DFT results

[DFT (r2SCAN)] a-InGaZnO₄ (low density, 4.75 g/cc), O atom (bonded to 2 In and 2 Zn; 2.59 Å from the defect) at an O vacancy (charge 0; the missing O was bonded to 1 In and 3 Zn; nearest metals Zn at 1.6 Å, In at 1.6 Å, Zn at 2.3 Å, Zn at 3.0 Å and Zn at 3.1 Å) (remark: not checked against measurements; a learned potential made the glass; includes a lasting rearrangement of the glass; with the core hole its sign may differ): initial-state O 1s core-level binding energy shift relative to the O average in the defect-free film = -0.24 eV, initial-state O 1s core-level binding energy shift relative to the same atom in the defect-free structure = -0.03 eV
[DFT (r2SCAN)] amorphous In-Ga-Zn oxide (In:Ga:Zn = 2:1:2), O atom (bonded to 2 In and 1 Zn; 3.91 Å from the defect) at interstitial H (charge +1; as a hydroxyl; nearest metals In at 2.5 Å, Zn at 2.7 Å, In at 2.8 Å, Ga at 2.9 Å and In at 3.1 Å) (remark: not checked against measurements; a learned potential made the glass; without the cell's charged background, about 0.2 eV higher per unit of positive charge; with the core hole its sign may differ): initial-state O 1s core-level binding energy shift relative to the O average in the defect-free film = 0.08 eV, initial-state O 1s core-level binding energy shift relative to the same atom in the defect-free structure = 0.08 eV